First-principles data

amorphous InGaZnO₄ (a-InGaZnO₄), In atom (bonded to 5 O and 1 H; to 5 O without the defect; 2.06 Å from the defect) at an O vacancy holding two H (charge +2; as one H on metal and a hydroxyl; the missing O was bonded to 3 In; nearest metals In at 2.0 Å, In at 2.1 Å, In at 2.3 Å, Zn at 3.1 Å and In at 3.2 Å); r2SCAN (remark: not checked against measurements; a learned potential made the glass; without the cell's charged background, about 0.2 eV higher per unit of positive charge; with the core hole its sign may differ); initial-state In 1s core-level binding energy shift relative to the In average in the defect-free film 0.18 eV; initial-state indium 1s core-electron binding energy minus that of the same atom without the defect -0.07 eV
amorphous multicomponent oxide with In, Ga and Zn cations in a mole ratio of 3:2:1, In atom (bonded to 6 O; 2.84 Å from the defect) at interstitial H (charge -1; as a hydroxyl; nearest metals Ga at 2.3 Å, Zn at 2.5 Å, Ga at 2.6 Å, In at 2.8 Å and In at 2.8 Å); r2SCAN (remark: not checked against measurements; a learned potential made the glass; metals trap two of the electrons, and in HSE06 such forms are almost never as stable as charge +1; includes a lasting rearrangement of the glass; without the cell's charged background, about 0.2 eV higher per unit of positive charge; with the core hole its sign may differ); initial-state In 1s core-level binding energy shift relative to the In average in the defect-free film -0.05 eV; initial-state indium 1s core-electron binding energy minus that of the same atom without the defect 0.08 eV
amorphous multicomponent oxide with In, Ga and Zn cations in a mole ratio of 4:1:1, In atom (bonded to 5 O; 3.48 Å from the defect) at an O vacancy (charge +2; the missing O was bonded to 3 In and 1 Ga; nearest metals Ga at 2.1 Å, In at 2.5 Å, In at 2.5 Å, In at 2.6 Å and Zn at 2.8 Å); r2SCAN (remark: not checked against measurements; a learned potential made the glass; without the cell's charged background, about 0.2 eV higher per unit of positive charge; with the core hole its sign may differ); initial-state In 1s core-level binding energy shift relative to the In average in the defect-free film 0.04 eV; initial-state indium 1s core-electron binding energy minus that of the same atom without the defect 0.27 eV
amorphous In-Ga-Zn oxide (In:Ga:Zn = 5:1:3), In atom (bonded to 5 O and 1 H; to 5 O without the defect; 2.29 Å from the defect) at an O vacancy holding one H (charge +1; as H on metal; the missing O was bonded to 3 In and 1 Ga; nearest metals Ga at 1.8 Å, In at 2.2 Å, In at 2.3 Å, In at 2.3 Å and In at 3.4 Å); r2SCAN (remark: not checked against measurements; a learned potential made the glass; without the cell's charged background, about 0.2 eV higher per unit of positive charge; with the core hole its sign may differ); initial-state In 1s core-level binding energy shift relative to the In average in the defect-free film 0.58 eV; initial-state indium 1s core-electron binding energy minus that of the same atom without the defect 0.42 eV
amorphous multicomponent oxide with In, Ga and Zn cations in a mole ratio of 2:1:2, In atom (bonded to 6 O; 3.56 Å from the defect) at an O vacancy (charge 0; the missing O was bonded to 1 In, 1 Ga and 2 Zn; nearest metals Zn at 1.6 Å, Ga at 1.8 Å, Zn at 1.8 Å, In at 2.9 Å and Zn at 3.4 Å); r2SCAN (remark: not checked against measurements; a learned potential made the glass; with the core hole its sign may differ); initial-state In 1s core-level binding energy shift relative to the In average in the defect-free film -0.24 eV; initial-state indium 1s core-electron binding energy minus that of the same atom without the defect -0.21 eV
indium zinc oxide (amorphous, 5 In per 1 Zn), In atom (bonded to 5 O; 2.03 Å from the defect) at an O vacancy (charge 0; the missing O was bonded to 4 In; nearest metals In at 2.0 Å, In at 2.1 Å, In at 2.3 Å, In at 2.4 Å and In at 3.5 Å); r2SCAN (remark: not checked against measurements; a learned potential made the glass; it may ionize in a larger cell; with the core hole its sign may differ); initial-state In 1s core-level binding energy shift relative to the In average in the defect-free film 0.33 eV; initial-state indium 1s core-electron binding energy minus that of the same atom without the defect 0.27 eV
indium zinc oxide (amorphous, 1 In per 2 Zn), In atom (bonded to 6 O; 3.82 Å from the defect) at an O vacancy (charge +2; the missing O was bonded to 3 In and 2 Zn; nearest metals Zn at 2.2 Å, In at 2.4 Å, In at 2.4 Å, Zn at 2.4 Å and In at 2.6 Å); r2SCAN (remark: not checked against measurements; a learned potential made the glass; without the cell's charged background, about 0.2 eV higher per unit of positive charge; with the core hole its sign may differ); initial-state In 1s core-level binding energy shift relative to the In average in the defect-free film -0.23 eV; initial-state indium 1s core-electron binding energy minus that of the same atom without the defect 0.15 eV
amorphous In₂O₃ (a-In₂O₃), In atom (bonded to 5 O and 1 H; to 6 O without the defect; 2.03 Å from the defect) at an O vacancy holding one H (charge +1; as H on metal; the missing O was bonded to 4 In; nearest metals In at 2.0 Å, In at 2.1 Å, In at 2.4 Å, In at 2.4 Å and In at 3.7 Å); r2SCAN (remark: not checked against measurements; a learned potential made the glass; without the cell's charged background, about 0.2 eV higher per unit of positive charge; with the core hole its sign may differ); initial-state In 1s core-level binding energy shift relative to the In average in the defect-free film 0.51 eV; initial-state indium 1s core-electron binding energy minus that of the same atom without the defect 0.41 eV
indium gallium oxide (amorphous, 1 In per 1 Ga), In atom (bonded to 6 O; 2.85 Å from the defect) at interstitial H (charge +1; as a hydroxyl; nearest metals In at 2.7 Å, Ga at 2.7 Å, In at 2.7 Å, Ga at 2.8 Å and In at 2.9 Å); r2SCAN (remark: not checked against measurements; a learned potential made the glass; includes a lasting rearrangement of the glass; without the cell's charged background, about 0.2 eV higher per unit of positive charge; with the core hole its sign may differ); initial-state In 1s core-level binding energy shift relative to the In average in the defect-free film 0.16 eV; initial-state indium 1s core-electron binding energy minus that of the same atom without the defect 0.30 eV
amorphous multicomponent oxide with In, Ga and Zn cations in a mole ratio of 2:1:1, In atom (bonded to 5 O; 3.44 Å from the defect) at interstitial H (charge -1; as H on metal; nearest metals In at 1.7 Å, Zn at 2.3 Å, Ga at 3.0 Å, In at 3.4 Å and In at 3.4 Å); r2SCAN (remark: not checked against measurements; a learned potential made the glass; usually not the lowest form at this charge; without the cell's charged background, about 0.2 eV higher per unit of positive charge; with the core hole its sign may differ); initial-state In 1s core-level binding energy shift relative to the In average in the defect-free film -0.24 eV; initial-state indium 1s core-electron binding energy minus that of the same atom without the defect -0.13 eV
amorphous multicomponent oxide with In, Ga and Zn cations in a mole ratio of 1:4:1, In atom (bonded to 5 O; to 6 O without the defect; 2.88 Å from the defect) at interstitial H (charge -1; as H on metal; nearest metals In at 1.9 Å, In at 2.0 Å, Zn at 2.8 Å, In at 2.9 Å and Ga at 3.2 Å); r2SCAN (remark: not checked against measurements; a learned potential made the glass; usually not the lowest form at this charge; without the cell's charged background, about 0.2 eV higher per unit of positive charge; with the core hole its sign may differ); initial-state In 1s core-level binding energy shift relative to the In average in the defect-free film -0.37 eV; initial-state indium 1s core-electron binding energy minus that of the same atom without the defect 0.05 eV
indium gallium oxide (amorphous, 3 In per 1 Ga), In atom (bonded to 6 O; 3.21 Å from the defect) at an O vacancy (charge +2; the missing O was bonded to 1 In and 2 Ga; nearest metals Ga at 2.0 Å, Ga at 2.1 Å, In at 2.2 Å, Ga at 3.2 Å and In at 3.2 Å); r2SCAN (remark: not checked against measurements; a learned potential made the glass; without the cell's charged background, about 0.2 eV higher per unit of positive charge; with the core hole its sign may differ); initial-state In 1s core-level binding energy shift relative to the In average in the defect-free film 0.46 eV; initial-state indium 1s core-electron binding energy minus that of the same atom without the defect 0.20 eV
amorphous multicomponent oxide with In, Ga and Zn cations in a mole ratio of 1:2:1, In atom (with a share of the trapped electrons; neighbours O at 2.14, 2.17, 2.23 and 2.61 Å; nearest metal Zn at 2.66 Å; 2.4 Å from the defect) at interstitial H (charge -1; as a hydroxyl; nearest metals Ga at 2.3 Å, In at 2.4 Å, Ga at 2.6 Å, Zn at 2.6 Å and In at 2.6 Å); r2SCAN (remark: not checked against measurements; a learned potential made the glass; metals trap two of the electrons, and in HSE06 such forms are almost never as stable as charge +1; includes a lasting rearrangement of the glass; without the cell's charged background, about 0.2 eV higher per unit of positive charge; with the core hole its sign may differ); initial-state In 1s core-level binding energy shift relative to the In average in the defect-free film 0.11 eV; initial-state indium 1s core-electron binding energy minus that of the same atom without the defect 0.61 eV
indium zinc oxide (amorphous, 1 In per 1 Zn), In atom (bonded to 5 O; 2.68 Å from the defect) at interstitial H (charge -1; as a hydroxyl; nearest metals Zn at 2.5 Å, In at 2.6 Å, In at 2.7 Å, Zn at 2.8 Å and In at 2.8 Å); r2SCAN (remark: not checked against measurements; a learned potential made the glass; it may ionize in a larger cell; metals trap two of the electrons, and in HSE06 such forms are almost never as stable as charge +1; includes a lasting rearrangement of the glass; without the cell's charged background, about 0.2 eV higher per unit of positive charge; with the core hole its sign may differ); initial-state In 1s core-level binding energy shift relative to the In average in the defect-free film 0.46 eV; initial-state indium 1s core-electron binding energy minus that of the same atom without the defect -0.20 eV
amorphous multicomponent oxide with In, Ga and Zn cations in a mole ratio of 1:1:2, In atom (bonded to 5 O; 2.77 Å from the defect) at interstitial H (charge +1; as a hydroxyl; nearest metals Zn at 2.2 Å, Zn at 2.5 Å, In at 2.6 Å, In at 2.8 Å and In at 2.8 Å); r2SCAN (remark: not checked against measurements; a learned potential made the glass; without the cell's charged background, about 0.2 eV higher per unit of positive charge; with the core hole its sign may differ); initial-state In 1s core-level binding energy shift relative to the In average in the defect-free film -0.24 eV; initial-state indium 1s core-electron binding energy minus that of the same atom without the defect 0.28 eV
amorphous multicomponent oxide with In, Ga and Zn cations in a mole ratio of 4:2:3, In atom (bonded to 5 O; 3.22 Å from the defect) at interstitial H (charge -1; as H on metal; nearest metals In at 1.9 Å, In at 1.9 Å, Ga at 2.8 Å, Ga at 2.9 Å and In at 3.2 Å); r2SCAN (remark: not checked against measurements; a learned potential made the glass; usually not the lowest form at this charge; without the cell's charged background, about 0.2 eV higher per unit of positive charge; with the core hole its sign may differ); initial-state In 1s core-level binding energy shift relative to the In average in the defect-free film -0.27 eV; initial-state indium 1s core-electron binding energy minus that of the same atom without the defect -0.08 eV
amorphous multicomponent oxide with In, Ga and Zn cations in a mole ratio of 10:1:1, In atom (bonded to 6 O; 2.96 Å from the defect) at interstitial H (charge +1; as a hydroxyl; nearest metals In at 2.6 Å, In at 2.6 Å, In at 3.0 Å, In at 3.1 Å and In at 3.2 Å); r2SCAN (remark: not checked against measurements; a learned potential made the glass; includes a lasting rearrangement of the glass; without the cell's charged background, about 0.2 eV higher per unit of positive charge; with the core hole its sign may differ); initial-state In 1s core-level binding energy shift relative to the In average in the defect-free film -0.24 eV; initial-state indium 1s core-electron binding energy minus that of the same atom without the defect -0.21 eV
amorphous multicomponent oxide with In, Ga and Zn cations in a mole ratio of 3:1:2, In atom (bonded to 6 O; to 5 O without the defect; 1.86 Å from the defect) at an O vacancy (charge +2; the missing O was bonded to 3 In and 1 Zn; nearest metals Zn at 1.9 Å, In at 1.9 Å, In at 2.6 Å, In at 2.9 Å and In at 3.0 Å); r2SCAN (remark: not checked against measurements; a learned potential made the glass; without the cell's charged background, about 0.2 eV higher per unit of positive charge; with the core hole its sign may differ); initial-state In 1s core-level binding energy shift relative to the In average in the defect-free film 0.07 eV; initial-state indium 1s core-electron binding energy minus that of the same atom without the defect -0.47 eV
amorphous In-Ga-Zn oxide (In:Ga:Zn = 5:1:6), In atom (bonded to 4 O and 1 H; to 5 O without the defect; 2.17 Å from the defect) at interstitial H (charge -1; as H on metal; nearest metals In at 2.1 Å, In at 2.2 Å, In at 2.2 Å, In at 2.9 Å and Zn at 2.9 Å); r2SCAN (remark: not checked against measurements; a learned potential made the glass; usually not the lowest form at this charge; without the cell's charged background, about 0.2 eV higher per unit of positive charge; with the core hole its sign may differ); initial-state In 1s core-level binding energy shift relative to the In average in the defect-free film 0.13 eV; initial-state indium 1s core-electron binding energy minus that of the same atom without the defect 0.17 eV